Simulation summary

With HSE06 on r²SCAN geometries (VASP), we obtain for tellurium occupying the silicon site at a fault with the (4,1) stacking sequence on the (0001) plane of SiC in P63mc, #186 (4H polytype, Zhdanov notation read towards the Si face, charge state 0) (remark: not checked against measurements) a segregation energy (on the site nearest the fault plane, negative if bound, from the bulk's hexagonal site) of -0.256 eV and a segregation energy (on the lowest site near the fault, negative if bound, from the bulk's hexagonal site) of -0.293 eV.

With BEEF-vdW on rescaled rev-vdW-DF2 geometries, we obtain for Si in place of one Ir atom 0.6 Å below the Si-terminated IrSi(011) surface (axes b < a < c, Si relaxes off the site) (remark: the same calculation in rev-vdW-DF2 missed its lab check on pure metals; metastable, as the impurity lies lower away from the site; reference state: a whole plane shifted sideways, so it may depend on the slab's size) a segregation energy (from the like site 3.5 Å deep, negative if this site is favored) of -0.53 eV.